Simulation summary

| formula | case | functional | remark | result |
|---|---|---|---|---|
| a free-standing (111) film of 6 cation layers cut from cubic (fluorite, Fm-3m) CeO2 | 1×2 cell, bare, doped with 1 Hf for Ce per 102 Å² cell, dopants in the second cation layer | r²SCAN+rVV10 | not checked against measurements | solution energy (taking up monoclinic HfO2 and giving off fluorite CeO2) 0.745 eV per Hf; vacuum-level offset of the doped film minus that of the undoped film (dopant-side face relative to the opposite face) 0.00 eV |
| free-standing (101) slab of tetragonal (P42/nmc) ZrO2 with 6 cation layers | (hkl) on the 3.6 × 3.6 × 5.2 Å cell, no adsorbates, 1 Hf replacing Zr per 45 Å² in-plane cell, dopants in the first subsurface cation plane | r²SCAN on r²SCAN+rVV10 geometries | not checked against measurements | solution energy (taking up monoclinic HfO2 and giving off monoclinic ZrO2) 0.061 eV per Hf; vacuum-level offset of the doped film minus that of the undoped film (dopant-side face relative to the opposite face) 0.01 eV |